Computed values

formula; space group; case; method; remark; average DOS within approximately ±0.2 eV of the Fermi level [states/eV per atom]
PbSrNb2O6; P4/mmm; on the lattice of BaSrNb2O6; LAK; -; 0.320
Au3Bi2Sn; C2/m; -; WC; doubtful; 0.389